First-principles data

MoGeSi in I4mm / DFT-PBEsol / D(E) averaged from about 0.4 eV below to about 0.4 eV above EF: 0.179 states/eV per atom
CoNiSSe in P3m1, 1/1 superlattice / DFT-r2SCAN / D(E) averaged from about 0.4 eV below to about 0.4 eV above EF: 0.699 states/eV per atom
diamond-cubic Ge / DFT-PBE / D(E) averaged from about 0.4 eV below to about 0.4 eV above EF: 0.037 states/eV per atom
TiZrGe in Cmcm / DFT (LDA) / D(E) averaged from about 0.4 eV below to about 0.4 eV above EF: 1.155 states/eV per atom
CaZrIr4 in F-43m, 1/1 superlattice / DFT-r2SCAN / D(E) averaged from about 0.4 eV below to about 0.4 eV above EF: 0.625 states/eV per atom
V2TaTiC4 in P2/m, 1/1 superlattice / DFT-PBE (remark: doubtful: the average over energy may be far from the value at the Fermi level itself, and can even change the other way) / D(E) averaged from about 0.4 eV below to about 0.4 eV above EF: 0.429 states/eV per atom
gamma-MoNi3 / DFT-PBEsol / D(E) averaged from about 0.4 eV below to about 0.4 eV above EF: 0.844 states/eV per atom
ZrTaCN in R3m / DFT-PBEsol / D(E) averaged from about 0.4 eV below to about 0.4 eV above EF: 0.299 states/eV per atom
V4C2AsP in P-6m2, 1 + 1 superlattice / DFT-PBEsol / D(E) averaged from about 0.4 eV below to about 0.4 eV above EF: 0.515 states/eV per atom
HfZrSSeTe2 in P3m1, 1/1 superlattice / DFT-PBE / D(E) averaged from about 0.4 eV below to about 0.4 eV above EF: 0.236 states/eV per atom
Ag2InSn in P2/m, 3/3 superlattice / DFT-PBEsol / D(E) averaged from about 0.4 eV below to about 0.4 eV above EF: 0.322 states/eV per atom
α-ThSi2-type SrSi2 / DFT-PBE / D(E) averaged from about 0.4 eV below to about 0.4 eV above EF: 0.305 states/eV per atom
Au3CuSb4 in P2/m / PBE+D3(BJ) / D(E) averaged from about 0.4 eV below to about 0.4 eV above EF: 0.421 states/eV per atom
BaNi2AsP in Cmmm, 1/1 superlattice / revPBE / D(E) averaged from about 0.4 eV below to about 0.4 eV above EF: 0.690 states/eV per atom
In3NPSb in P3m1 / DFT-PBE / D(E) averaged from about 0.4 eV below to about 0.4 eV above EF: 0.213 states/eV per atom
NiPdGe2 in Pmn2_1, 2/2 superlattice / vdW-DF-cx / D(E) averaged from about 0.4 eV below to about 0.4 eV above EF: 0.313 states/eV per atom
Au2Pd2In3Sn in Pmm2 / DFT-PBEsol / D(E) averaged from about 0.4 eV below to about 0.4 eV above EF: 0.370 states/eV per atom
WN in P6_3/mmc / DFT-r2SCAN / D(E) averaged from about 0.4 eV below to about 0.4 eV above EF: 0.306 states/eV per atom
Ti4P2IBr in P-6m2, 2 + 2 superlattice / revTPSS / D(E) averaged from about 0.4 eV below to about 0.4 eV above EF: 0.492 states/eV per atom
VGeSi in F222 / DFT-PBE / D(E) averaged from about 0.4 eV below to about 0.4 eV above EF: 0.560 states/eV per atom
HfTiTaNbN4 in P2, 2/2 superlattice / DFT-r2SCAN / D(E) averaged from about 0.4 eV below to about 0.4 eV above EF: 0.382 states/eV per atom
HfZnCd in Imma, 1/1 superlattice / DFT (LDA) (remark: doubtful: the average over energy may be far from the value at the Fermi level itself, and can even change the other way) / D(E) averaged from about 0.4 eV below to about 0.4 eV above EF: 0.929 states/eV per atom
TiMoSe4 in P-6m2 / GFN1-xTB (tight binding) (remark: doubtful: it relaxed to a cell whose proportions differ from the given one's by over 8%) / D(E) averaged from about 0.4 eV below to about 0.4 eV above EF: 0.572 states/eV per atom
CdHgAs4 in P222_1, 2/2 superlattice / DFT-r2SCAN (remark: doubtful) / D(E) averaged from about 0.4 eV below to about 0.4 eV above EF: 0.110 states/eV per atom